{"formula": "CaMg2(PO4)2", "sg": "P-3", "case": "at 600 K", "xc": "r2SCAN", "frequency below which heat is carried in 100 nm grains (50%) [cm-1]": 93, "frequency below which heat is carried in 100 nm grains (90%) [cm-1]": 419}
{"formula": "TaNbMnFe", "sg": "F-43m", "xc": "r2SCAN with spin–orbit coupling", "magnetic anisotropy constant [MJ/m³]": 1.87, "magnetic anisotropy energy [meV per magnetic atom]": 0.67}